1. Li-Mg-Pb-Bi compound Li3Mg5PbBi3 (R3m): r²SCAN+rVV10 electric field gradient (EFG) V_zz at lead nuclei -0.24 ×10²¹ V/m², (V_xx − V_yy)/V_zz at the Pb site 0.00
2. sodium protactinium plutonium sulfide NaPaPuS4 (Imma): r²SCAN+rVV10 6d-projected electron count per Pa site in the occupied bands 2.3, 5f-projected electron count per Pa site in the occupied bands 1.8, barycentre of the filled part of the Pa 5f band referenced to the valence band edge E_v -1.36 eV, 6d-projected electron count per Pu site in the occupied bands 1.9, 5f-projected electron count per Pu site in the occupied bands 5.3, barycentre of the filled part of the Pu 5f band referenced to the valence band edge E_v -1.29 eV
3. BaCuFeF7 (Cc): r²SCAN+U energy above the convex hull 11 meV per atom, density 4.91 g/cc
4. silver zinc fluoride AgZn2F6 (C2/m): DFT-r2SCAN (remark: elastically unstable) elastic tensor component C46 20.9 GPa